DFT results

borophosphosilicate glass with three B and two P to 14 Si (modelled as Si28B6P4O75), reaction B-O + H2O → B-OH + H-O of one molecule with one B-O bond, at one 1.36 Å bond picked for a low transition state, with the attacked B bonded to 3 O, and the leaving O to 1 B and 1 Si at an angle of 160° to the bond, at the transition state | r2SCAN+rVV10 (remark: the glass is a bond-switching model) | imag. freq. (rest of host fixed): 1100 1/cm | d(B–O) between the attacked and leaving atoms: 1.70 Å | distance between the attacked B and the O of the molecule: 1.48 Å | separation between the incoming molecule's O and the transferred H: 1.25 Å | O(leaving)–H(transferred) distance: 1.19 Å